First-principles data

* K2GeF6 (space group P-3m1), neutral O interstitial, 27-atom cell, from the pure elements: LDA (remark: doubtful: it includes the strain energy of another functional's geometry) E_form 2.10 eV
* TiSn4S2Se8 (space group P3m1), neutral S-on-Se antisite (site 2 of 8), 60-atom cell, from the pure elements: LDA (remark: doubtful: it includes the strain energy of another functional's geometry) E_form -0.28 eV
* MoTaSe₃Te (space group Pmm2), neutral Te vacancy, 24-atom cell, from the pure elements: OFR2 (remark: doubtful: it includes the strain energy of another functional's geometry) E_form 2.25 eV
* SnGe3O8 (space group C2/m), neutral O interstitial, 36-atom cell, from the pure elements: HSE06 E_form 3.50 eV
* Bi5SbTe9 (space group P3m1), neutral Sb interstitial, 45-atom cell, from the pure elements: r²SCAN+D3(BJ) E_form 2.55 eV
* V₆HfP₄ (space group P6̄m2), neutral Hf on the vanadium site (4-fold site), 33-atom cell, from the pure elements: r2SCAN E_form 1.17 eV
* AuPd₂Sc₅ (space group I4/mcm), neutral Pd on the Sc site (12-fold site), 32-atom cell, from the pure elements: r²SCAN+SOC (remark: doubtful: it includes the strain energy of another functional's geometry) E_form -0.26 eV
* Cs2TcCl4I2 (space group I4/mmm), neutral Cs vacancy, 36-atom cell, from the pure elements: LDA (remark: doubtful: it includes the strain energy of another functional's geometry) E_form 4.08 eV
* BiSbSTe₂ (space group P1), neutral Sb vacancy (6-fold site), 30-atom cell, from the pure elements: rev-vdW-DF2 E_form 2.00 eV
* Cs2U2O7 (space group C2/m), neutral O vacancy (4-fold site), 33-atom cell, from the pure elements: MACE-MPA-0 (machine-learned potential) E_form 3.28 eV
* Ir₂Nb₃Ti₃ (space group Pmm2), neutral Ti vacancy (site 2 of 2), 32-atom cell, from the pure elements: r2SCAN E_form 3.05 eV
* Cs3KAg2Sb2 (space group Pm), neutral Sb vacancy (9-fold site), 32-atom cell, from the pure elements: r2SCAN E_form 3.00 eV